Q: What does r2SCAN+rVV10 give for supported Cu_6 cluster on bare β-phase Si3N4(0001) (energetically preferred flat adsorption geometry) (remark: the surface is metastable, as it has a lower form)?
A: The min. d(Cu–Cu), intracluster is 2.34 Å, the d_min to surface N is 1.95 Å, the Σq_Bader over the cluster atoms is 1.41 e, the sum of the Hirshfeld spin moments of the cluster atoms is 0.0 μB and the E_adh (vs. isolated cluster at its as-adsorbed geometry, positive if bound) is 13.54 eV.

Q: What does r2SCAN+rVV10 give for a 4-atom Cu cluster on Si(100)-(2×1), with one OH and one H on each dimer, and every OH on the same side of the row (lowest heaped or upright form) (remark: may include a change of the surface itself; an atom lies within the surface)?
A: The min. d(Cu–Cu), intracluster is 2.31 Å, the d_min to surface H is 1.67 Å, the Σq_Bader over the cluster atoms is -0.37 e, the sum of the Hirshfeld spin moments of the cluster atoms is 0.0 μB and the E_adh (vs. isolated cluster at its as-adsorbed geometry, positive if bound) is 5.17 eV.

Q: What does DFT (PBEsol) give for a cluster of 2 Cu atoms on the clean Ti termination of TiN(111) (energetically preferred flat adsorption geometry) (remark: the program warned about an electronic state; the slab's magnetism may be an artefact)?
A: The min. d(Cu–Cu), intracluster is 2.57 Å, the d_min to surface Ti is 2.46 Å, the Σq_Bader over the cluster atoms is -1.25 e, the sum of the Hirshfeld spin moments of the cluster atoms is 0.2 μB and the E_adh (vs. isolated cluster at its as-adsorbed geometry, positive if bound) is 5.89 eV.

Task: estimate the r2SCAN+rVV10 result for Cu_2 on the α-cristobalite SiO2(101) surface, surface Cl concentration 4.9 nm⁻² (energetically preferred flat adsorption geometry).
Answer: min. d(Cu–Cu), intracluster 2.20 Å, d_min to surface Cl 2.27 Å, Σq_Bader over the cluster atoms 0.04 e, sum of the Hirshfeld spin moments of the cluster atoms 0.0 μB and E_adh (vs. isolated cluster at its as-adsorbed geometry, positive if bound) 1.08 eV

Q: What does r2SCAN+rVV10 give for 4-atom Cu cluster on the Cu(111) surface (energetically preferred flat adsorption geometry)?
A: The min. d(Cu–Cu), intracluster is 2.43 Å, the d_min to surface Cu is 2.38 Å, the Σq_Bader over the cluster atoms is 0.04 e, the sum of the Hirshfeld spin moments of the cluster atoms is 0.0 μB and the E_adh (vs. isolated cluster at its as-adsorbed geometry, positive if bound) is 7.45 eV.

Task: estimate the DFT (PBEsol) result for a 4-atom Cu cluster on bare RuAl(110) (lowest flat-lying form).
Answer: min. d(Cu–Cu), intracluster 2.48 Å, d_min to surface Al 2.36 Å, Σq_Bader over the cluster atoms -0.84 e, sum of the Hirshfeld spin moments of the cluster atoms 0.0 μB and E_adh (vs. isolated cluster at its as-adsorbed geometry, positive if bound) 8.56 eV

Q: What does r2SCAN+rVV10 give for Cu3 adsorbed on the fluorinated α-Al2O3(0001) surface with 15.3 bridging F atoms per nm² (energetically preferred flat adsorption geometry)?
A: The min. d(Cu–Cu), intracluster is 2.23 Å, the d_min to surface F is 2.72 Å, the Σq_Bader over the cluster atoms is 0.08 e, the sum of the Hirshfeld spin moments of the cluster atoms is 0.9 μB and the E_adh (vs. isolated cluster at its as-adsorbed geometry, positive if bound) is 0.33 eV.

Task: estimate the DFT (PBEsol) result for Ti(0001)-supported Cu6 cluster (lowest-energy non-flat-lying structure) (remark: the program warned about an electronic state; the slab's magnetism may be an artefact).
Answer: min. d(Cu–Cu), intracluster 2.41 Å, d_min to surface Ti 2.38 Å, sum of the Hirshfeld spin moments of the cluster atoms 0.0 μB and E_adh (vs. isolated cluster at its as-adsorbed geometry, positive if bound) 11.86 eV

Task: estimate the r2SCAN+rVV10 result for a 3-atom Cu cluster on Ge(100)-(2×1):H with one H on each dimer atom (lowest-energy non-flat-lying structure).
Answer: min. d(Cu–Cu), intracluster 2.32 Å, d_min to surface H 1.62 Å, Σq_Bader over the cluster atoms 0.20 e, sum of the Hirshfeld spin moments of the cluster atoms 0.0 μB and E_adh (vs. isolated cluster at its as-adsorbed geometry, positive if bound) 3.78 eV

Task: estimate the r2SCAN+rVV10 result for a 3-atom Cu cluster on Ru(0001), with a quarter layer of O in hcp hollows (2×2) (lowest heaped or upright form) (remark: the slab's magnetism may be an artefact).
Answer: min. d(Cu–Cu), intracluster 2.29 Å, d_min to surface O 2.00 Å, Σq_Bader over the cluster atoms 0.47 e, sum of the Hirshfeld spin moments of the cluster atoms 0.0 μB and E_adh (vs. isolated cluster at its as-adsorbed geometry, positive if bound) 5.31 eV

Task: estimate the DFT (PBEsol) result for a 3-atom Cu cluster on bare distorted cubic TaN(100) (energetically preferred flat adsorption geometry) (remark: a soft, vacancy-free slab, unlike the real crystal).
Answer: min. d(Cu–Cu), intracluster 2.37 Å, d_min to surface N 1.99 Å, Σq_Bader over the cluster atoms -0.27 e, sum of the Hirshfeld spin moments of the cluster atoms 0.0 μB and E_adh (vs. isolated cluster at its as-adsorbed geometry, positive if bound) 5.41 eV

Q: What does r2SCAN+rVV10 give for W(110)-supported Cu4 cluster (energetically preferred flat adsorption geometry)?
A: The min. d(Cu–Cu), intracluster is 2.54 Å, the d_min to surface W is 2.44 Å, the Σq_Bader over the cluster atoms is -0.86 e, the sum of the Hirshfeld spin moments of the cluster atoms is 0.0 μB and the E_adh (vs. isolated cluster at its as-adsorbed geometry, positive if bound) is 10.97 eV.

Task: estimate the DFT (PBEsol) result for a 5-atom Cu cluster on bare RuO2(110) (lowest flat-lying form) (remark: the slab's magnetism may be an artefact; the flat form may be barely stable, or a saddle).
Answer: min. d(Cu–Cu), intracluster 2.35 Å, d_min to surface O 1.91 Å, Σq_Bader over the cluster atoms 1.71 e, sum of the Hirshfeld spin moments of the cluster atoms 0.0 μB and E_adh (vs. isolated cluster at its as-adsorbed geometry, positive if bound) 8.03 eV

Task: estimate the r2SCAN+rVV10 result for a 3-atom Cu cluster on monolayer 1T-PtSe2 (lowest heaped or upright form).
Answer: min. d(Cu–Cu), intracluster 2.28 Å, d_min to surface Se 2.38 Å, Σq_Bader over the cluster atoms 0.53 e, sum of the Hirshfeld spin moments of the cluster atoms 0.0 μB and E_adh (vs. isolated cluster at its as-adsorbed geometry, positive if bound) 3.28 eV